Calculations on Si at a Σ = 13 (431)[-111] symmetric tilt GB in face-centred cubic Cu (solute at the most compressed Cu site of the GB, 1 atom per 0.98 nm²) with r²SCAN (remark: this method missed its lab check) yield an impurity segregation energy with respect to the substitutional position in bulk Cu (negative = attractive) of -0.05 eV.